Calculations on rhombohedral Ir4Se3SF4 [R3m] with vdW-DF3-opt1 yield a formation energy from the elements of -0.8 eV per atom.
Calculations on monoclinic Ba2MgIn3 [Cm] (under an applied pressure of 1.5 GPa) with DFT-PBEsol yield an electronic density of states near the Fermi level (within about 0.2 eV) of 0.582 states/eV per atom.
Calculations on Cd6TeS5 [P1] with PET-OMat-S (machine-learned potential) yield a GH of 20.95 GPa, an isotropic Young's modulus in the Voigt–Reuss–Hill (VRH) scheme of 55.77 GPa, a highest zone-center phonon frequency of the computed cell of 292.1 1/cm, a mixing enthalpy with respect to P3121 CdTe and P3121 CdS of 21.50 meV atom⁻¹, a VRH Poisson's ratio of 0.331 and a polycrystalline longitudinal sound velocity of 3.911 km s⁻¹.
Calculations on VZnAl2 [I-4m2] with optPBE-vdW yield a softest optical mode frequency at q = 0 (negative if unstable) of 161.6 1/cm.